DFT-r2SCAN gives diffusion of the interstitial O along the Σ3 (112)[1-10] symmetric tilt grain boundary in CsCl-type RhAl (remark: not checked against measurements) a ΔE_m ([1-10]) of 1.44 eV, a ΔE_m ([11-1]) of 1.86 eV, a lowest activation energy for migration along the boundary minus that in the bulk of 0.99 eV and a migration barrier in the easiest direction minus the bulk's, plus the segregation energy of -0.75 eV.
DFT-HSE06 predicts that an aluminum atom occupying an arsenic lattice site (Al_{As}) in alpha-As2Te3 (Wyckoff position 4i, 6-fold coordinated by Te at 2.88 Å on average, Δμ_i = 0 for all elements (elemental references)) (remark: not checked against measurements) has a formation energy with the Fermi level at midgap of -1.38 eV, a thermodynamically stable charge state at E_F = E_VBM + E_g/2 of 0.00 e and a formation energy (charge 0, Fermi level at VBM) of -1.38 eV.
PBEsol at r²SCAN's lattice gives an interstitial hydrogen atom next to a sodium atom occupying a zinc lattice site (H_{i}–Na_{Zn}) in ZnO (charge 0, Cs symmetry, local vibrational mode: the highest of 4, mainly a stretch of O-H) a harmonic wavenumber ν̃ of 3400 cm^-1.
r²SCAN+rVV10 gives a free-standing (112) film of 8 cation layers cut from tetragonal (P42/nmc) ZrO2 (indexed on a 3.6 × 3.6 × 5.2 Å cell, with 1 NH3 taken up on each face per 37 Å² cell) (remark: not checked against measurements; it may have no barrier to the lower form; sensitive to the arrangement of H; only metastable) an average bond length in cation layer 7 from the surface with the higher vacuum level of 2.121 angstrom and an average bond length in cation layer 8 from the surface with the higher vacuum level of 2.102 angstrom.
DLPNO-CCSD(T)/CBS//B3LYP-D4 plus ωB97M-V/SMD solvation predicts that Si-F hydrolysis of SiH2(SiH3)-F by H2O (halogen-etched Si cluster model, aqueous) (extra explicit H2O: 3, medium: pure water, mechanism: associative) (remark: this method missed its lab check; the change with temperature is unreliable) has a log10 of the Eyring rate constant per bond (s⁻¹) in pure water at 80 °C of -0.8 and a log10 of the Eyring rate constant per bond (s⁻¹) in pure water at 160 °C of 0.2.
r²SCAN+rVV10 gives NMe3 adsorbed on TiN(111), with a full layer of O in the places of the next N (coverage 1.08 per nm², intact) (remark: an idealized termination; a bond of the surface opens) a substrate deformation energy E_def,sub of 1.32 eV, an adsorbate deformation energy of 0.06 eV, an adsorbate-slab interaction energy, excluding deformation energies of -2.57 eV and an E_ads,nl (nonlocal dispersion part of the adsorption energy) of -0.30 eV.
ωB97M(2) with measured sublimation enthalpies and rev-vdW-DF2's formation energy of the solid predicts that the reaction TaF5(g) + 13/4 Si3H8(g) → TaSi2(s) + 5/4 SiF4(g) + 13/2 SiH4(g) (remark: the same calculation in ωB97M-V missed its lab check) has a ΔH_r at 298 K of -4.32 eV.
ωB97M-V//PBE0-D3(BJ) gives the gas-phase reaction SiH3(NMe2) → SiH(NMe2) + H2 a ΔH_rxn at 298 K of 145.5 kJ mol⁻¹, a free energy change ΔG for the reaction at 298 K, 1 bar of 113 kJ mol⁻¹, a free energy change ΔG for the reaction at 500 K, 1 bar of 90 kJ mol⁻¹ and a free energy change ΔG for the reaction at 700 K, 1 bar of 66 kJ mol⁻¹.
r²SCAN+rVV10//rev-vdW-DF2 predicts that CH2NH* dissociation to CHNH* + H* at the (111) surface of molybdenum (remark: not checked against measurements) has a ΔE_rxn (species adsorbed separately) of -0.14 eV.
r²SCAN+rVV10 predicts that the reaction Si-N + NH3 → Si-NH2 + H-N of one molecule with one Si-N bond in Si2N2O glass (at one 1.76 Å bond picked for a low transition state, with the attacked Si bonded to 2 O and 2 N, and the leaving N to 3 Si at angles of 116° and 130° to the bond, with the molecule beside it, before it reacts) (remark: a learned potential made the glass) has an internuclear distance r between the attacked silicon and the leaving nitrogen of 1.88 angstrom, a Si(attacked)–N(molecule) distance of 1.83 angstrom, an interatomic distance between the reacting molecule's N and the migrating H of 1.03 angstrom and a d(N_leaving–H_transferred) of 2.44 angstrom.
B2GP-PLYP-D3(BJ)//ωB97X-D3(BJ) predicts that the gas-phase dissociation Ir(acac) → Ir + acac (acac: acetylacetonato) (remark: not checked against measurements; includes a large, rough spin-orbit shift) has a ΔE_diss(0 K) of 3.37 eV.
LAK on r²SCAN geometries predicts that a Zn atom (bonded to 4 O; 3.59 Å from the defect) at an O vacancy (charge 0; the missing O was bonded to 2 In, 1 Ga and 1 Zn; nearest metals In at 1.6 Å, In at 2.0 Å, Zn at 2.5 Å, Ga at 2.8 Å and Zn at 3.6 Å) in amorphous In-Ga-Zn oxide (In:Ga:Zn = 5:1:3) (remark: such values missed their lab check; a learned potential made the glass) has an electric quadrupole interaction constant C_Q(⁶⁷Zn) of 14.1 MHz.
DFT-PBEsol gives arsenic hopping between interstitial positions in 4H-SiC (path: the lowest for long-range travel within one plane, charge +3) (remark: not checked against measurements) an activation energy for migration of 1.51 eV, a migration volume (positive if pressure raises the barrier) of -10.1 Å^3, a strain derivative of the migration barrier for biaxial strain in the (001) plane (tensile positive) of 235 meV/%, a lowest (signed) strain coefficient of the migration energy among orientations, under uniaxial tension along [100] of 33 meV/% and a largest (most positive) strain coefficient of the migration energy among orientations, under uniaxial tension along [100] of 164 meV/%.
r²SCAN-D4//ωB97X-D3(BJ) predicts that the gas-phase dissociative ionization e⁻ + Ni(OH)(Me-amd) → Ni(OH) + Me-amd⁺ (rearranged) + 2 e⁻ (Me-amd: N,N'-dimethylacetamidinato) (remark: not checked against measurements) has a 0 K thermochemical limit for the reaction of 12.03 eV.
r²SCAN on HSE06 geometries gives a cobalt atom occupying a gallium lattice site (Co_{Ga}) in ZnGaInO4 [P2/m] (Ga and Zn ordered in rows, charge +1, spin 3/2, about Cs symmetry, nucleus: Co with 5 O at 1.84 to 1.96 Å, part of the defect and with the most spin) (remark: the ground state is unsure) a N↑ − N↓ in the atom's Voronoi cell of 2.281 electrons.
optB88-vdW//r²SCAN+rVV10 predicts that the reaction HfCl4 → HfCl3* + Cl* at a full inhibitor layer of acetylacetone (enol) (bound by Hacac → C5H7O2* + H*; 2.6 per nm²) on bare TiSi2(001) in the C54 phase (in-plane cell area 1.57 nm²) (remark: not checked against measurements; an unconfirmed saddle; other bonds change too; the inhibitors move aside, over an unknown barrier; the slab has a lower form) has an apparent barrier (transition state vs. separated reactants) of 0.54 eV, an activation barrier relative to the adsorbed state of 1.08 eV and a shift of the transition-state energy by the inhibitor, inhibited less uninhibited surface, each at its best site of 3.76 eV.